Calculated properties

formula & case & method & remark & result \\
\hline
adsorbed CH$_{3}$C(O)$_{2}$CHC(CH$_{2}$)O on Ru(10-11) & - & r2SCAN+rVV10//rev-vdW-DF2 & the same calculation in rev-vdW-DF2 missed its lab check & energy of formation from CH$_{4}$(g), H$_{2}$O(g) and H$_{2}$(g) 3.78 eV \\
interstitial O in a-InGaZnO$_{4}$ cooled at a rate of 270 K ps⁻¹ & at a site where it rests at charge 0 as a peroxide ion, with O bonded to Zn at 1.91 Å, Ga at 2.05 Å, and O bonded to Ga at 1.98 Å, Zn at 1.99 Å, Fermi level at the conduction band minimum, against ½O2 & HISS & a learned potential made the glass; not checked against measurements, and a related check on crystals missed; a single hole may be bound too weakly; one site in one model & E$_{f}$ (q = -1) -0.79 eV \\
atomic Mo adsorbed on Mo(110) & - & r2SCAN+rVV10//rev-vdW-DF2 & the same calculation in rev-vdW-DF2 missed its lab check & formation energy with solid elemental Mo as reference 1.18 eV \\
RhO(acac)/Rh(211) adsorption system & acac: acetylacetonate & r2SCAN+rVV10//rev-vdW-DF2 & the same calculation in rev-vdW-DF2 missed its lab check; the slab's lower magnetic state isn't used & energy of formation from Rh(s), CH$_{4}$(g), H$_{2}$O(g) and H$_{2}$(g) 4.39 eV \\
Cl on O's site in amorphous In-Ga-Zn oxide (In:Ga:Zn = 2:1:1) & at an O site originally bonded to In at 2.10 Å, In at 2.17 Å, In at 2.19 Å, In at 2.38 Å, Fermi level at the conduction band minimum, against ½Cl2 and ½O2 & HSE06 & a learned potential made the glass; not checked against measurements; one site in one model & E$_{f}$ (q = +1) 1.87 eV; E$_{f}$ (q = -1) 2.17 eV \\
adsorbed PF$_{2}$O on Ir(111) & - & rev-vdW-DF2 & this method missed its lab check & ΔE$_{form}$ (ref. H$_{2}$O(g), PH$_{3}$(g), HF(g), H$_{2}$(g)) -3.02 eV \\